First-principles data

Crystal, Symmetry, System, Functional, Remark, Result
W2P3, C2/m, "Se_P center (site 1 of 3), substituted fraction x = 1/18", PET-OMat-S (machine-learned potential), -, substitution energy 0.52 eV
Ca4GeTeSe4, I4/m, -, HSE06, -, mean atomic volume 26.7 Å^3/atom
ordered Sr0.5Ca0.5ZrO3, Pmn2_1, -, MS0, doubtful: it includes the strain energy of another functional's geometry, ΔH_mix relative to SrZrO3 (Pnma) and CaZrO3 (Pnma) 7.381 meV per atom
KOsOBr4, C2/m, "nanosheet, 2 ML", r²SCAN+D3(BJ), -, average nearest-neighbour interatomic distance 2.430 angstrom; separation of the outermost nuclei along the surface normal 9.867 angstrom; average spacing between neighboring layers 6.269 angstrom
CaCu2Al, R-3m, -, PBEsol, without LO-TO splitting, maximum zone-center phonon frequency (no LO-TO splitting) 342 1/cm
Ba2YPdO6, Fm-3m, "Vac_Pd (q = 0) center, supercell size: 40 atoms, reference: pure elements", vdW-DF2, doubtful: it includes the strain energy of another functional's geometry, formation enthalpy 7.70 eV
TiCoNiCu, P4mm, "(110) facet, 8.4 Å thin film", PBEsol, -, DOS near EF (about ±0.2 eV) 0.819 states/eV per atom; electron spin polarization in an energy window around EF -25.05 %; largest atomic spin magnetic moment 0.510 Bohr magnetons
Mo3Co, Pm-3n, -, r2SCAN, -, DOS near EF (about ±0.4 eV) 0.871 states/eV per atom; electron spin polarization in an energy window around EF -17.55 %; largest atomic spin magnetic moment 1.663 Bohr magnetons
NaLuPo2, R-3m, "(11-20) surface, 4.4 Å film", PBEsol, -, specific surface energy 0.39 J/m^2
YWN3, Pmc2_1, -, HISS, -, calculated band-gap energy 3.06 eV
Mn3Al3Si2Ge, Fmm2, -, PBEsol, -, isotropic shear modulus μ (Hill approximation) 136.1 GPa; Young's modulus (Voigt–Reuss–Hill average) 324.5 GPa; ω_max(Γ) of the simulation cell 483.3 1/cm; ΔH_mix relative to MnAlSi (I4mm) and MnAlGe (I4mm) 7.201 meV per atom; polycrystalline Poisson's ratio ν (Hill average) 0.192; aggregate compressional wave velocity VP 7.935 km s⁻¹
BaLaRu2Ge2, P4mm, "Vac_Ge (q = 0) center (site 2 of 2), 24 atoms per supercell", LDA, -, DOS near EF (about ±0.4 eV) 0.744 states/eV per atom